Calculated properties

## ordered MgTe0.25Se0.75 (Pmn21)
r²SCAN+rVV10 results
net moment: 0.0 μB per atom

## YRh4Ge2 (Pnma), (101) surface
r²SCAN results
work function: 4.5 eV

## RuAs4 (ruthenium arsenide) (C2/m)
r²SCAN results
bulk modulus: 118 GPa

## K2TbCl5 (potassium terbium chloride) (Pnma), (011) surface
r²SCAN results
surface energy: 0.2 J/m²

## rutile TiO2 (P42/mnm)
r²SCAN with independent particles and HSE06's gap, at long wavelengths results
long-wave birefringence by independent particles: 0.194
long-wave refractive index by independent particles: 2.44
measured: size of the birefringence = 0.287 (rutile, at 589 nm), refractive index = 2.616 (rutile, at 589 nm, lower of two principal indices)

## ordered ZnSnSb1.5As0.5 (C2)
r²SCAN+rVV10, harmonic results
lowest phonon among the waves that double the cell (negative if imaginary) by r2SCAN: 38 cm⁻¹
highest phonon at Γ without the LO shift by r2SCAN: 228 cm⁻¹
lowest optical phonon at Γ (negative if imaginary) by r2SCAN: 50 cm⁻¹
mean phonon frequency by r2SCAN: 135 cm⁻¹
zero-point energy by r2SCAN: 25.2 meV per atom
ratio of the lowest phonon gap's upper edge to its lower (1 if there is no gap) by r2SCAN: 1.05

## CrGaO6Sb (P42nm)
Boltzmann equation in the hybrid HSE06 results
share of the lattice thermal conductivity that is tunnelling between modes at 300 K by the Boltzmann equation in HSE06: 3.52 %
mean width of the phonons, as a share of their frequency, in HSE06 at 300 K: 1.4 %

## Bi3Cu2O14Sb3 (21-31) surface (R-3m)
r²SCAN results
surface energy: 0.9 J/m²

## ordered Hg0.75Zn0.25Se (P-43m)
HSEsol results
net moment: 0.0 μB per atom

## La2Ni2Te (lanthanum nickel telluride) (P-6m2)
r²SCAN+rVV10 results
volume: 25 Å³ per atom

## ZnIn2Se4 (I-4)
r²SCAN+rVV10 results
static permittivity: 10

## ordered Mg0.5Hg0.5Te0.5Se0.5 (R3m)
r²SCAN+rVV10 results
lattice thermal conductivity along a at 300 K by the Boltzmann equation in r2SCAN: 1.93 W/(m K)
lattice thermal conductivity along b at 300 K by the Boltzmann equation in r2SCAN: 1.93 W/(m K)
lattice thermal conductivity along c at 300 K by the Boltzmann equation in r2SCAN: 0.91 W/(m K)
free path beyond which half of the heat is carried at 300 K by the Boltzmann equation in r2SCAN: 10.9 nm
mean lattice thermal conductivity with one isotope of each element at 300 K by the Boltzmann equation in r2SCAN: 1.62 W/(m K)
share of the heat-carrying phonons' scattering that is by four-phonon collisions at 300 K by the Boltzmann equation in r2SCAN: 35.8 %